Calculated properties

| Crystal | Symmetry | Theory | Calculated E_gap [eV] | measured |
|---|---|---|---|---|
| bixbyite indium oxide | Ia-3 | r2SCAN | 1.7 | band gap = 2.9 eV (cubic bixbyite, indirect) |
| Ca3MgMnO6 | R-3c | r2SCAN+U | 3.2 | - |